DFT results

According to HSE06-D3(BJ)//r2SCAN+rVV10, the etch step (*N)2(*NH)SiF + HF(g) + H2O(g) → (*N)2SiF2···*NH2 + H2O(g) (HF adding across the Si-N back bond (to *NH), with H2O as the proton's relay; biaxially strained by -4%) on β-phase Si<sub>3</sub>N<sub>4</sub> (0001) surface functionalized with NH<sub>2</sub> at 6.0 groups/nm² and NH at 6.0 groups/nm² (in-plane cell area of 1.38 nm²) (remark: not checked against measurements) has an E(slab with both reactants co-adsorbed) − E(slab) − ΣE(isolated molecules) of -1.34 eV.